Computed values

Ba2 O6 Pd1 Zr1 (No. 225), neutral oxygen vacancy defect ($\mathrm{Vac_{O}}$), pure-element reservoirs, 40-atom supercell
functional: N12
energy of formation: 2.18 eV

Co1 Ga6 La1 (No. 123), neutral gallium-on-lanthanum antisite defect ($\mathrm{Ga_{La}}$), pure-element reservoirs, 32-atom supercell
functional: PET-OMat-S (machine-learned potential)
remark: doubtful: the cell's symmetry or starting geometry may have kept it from a lower structure
energy of formation: 3.27 eV

Mg6Ag2Ga (P-3m1), neutral Mg vacancy (next to 4 Ag and 10 Mg), 36-atom cell, from the pure elements
functional: LDA
remark: doubtful: it includes the strain energy of another functional's geometry
energy of formation: 0.20 eV

La2NiAg (P21/m), neutral Ag-on-La antisite (next to 3 Ag and 4 Ni), 32-atom cell, from the pure elements
functional: SG4
remark: doubtful: it includes the strain energy of another functional's geometry
energy of formation: 1.18 eV